First-principles data

## NbNiSi [F4̄3m], -2.25% biaxial strain in the (111) plane
DFT-PBEsol results
atomic volume: 14.5 Å^3/atom

## Sc₃In₂N₅ [R3̄m], at 4 GPa
PET-OMat-S (machine-learned potential) results
atomic volume: 11.9 Å^3/atom

## Ti₅CN₄ [R3̄m]
PET-OMat-S (machine-learned potential) results
atomic volume: 9.7 Å^3/atom

## ScGaO₃ [P6₃/mmc], +1% uniaxial strain along [0001]
DFT-PBEsol results
atomic volume: 11.0 Å^3/atom